Formula & Symmetry & Case & Theory & Energy difference ΔE with respect to the P$\bar{6}$m2 arrangement having 15% dissimilar-atom pairs [meV per atom] \\
\hline
Nb$_{2}$S$_{3}$Se & P$\bar{6}$m2, hexagonal & P$\bar{6}$m2 ordered phase, 20% dissimilar pairs & PBE+D3(BJ) & -4.019 \\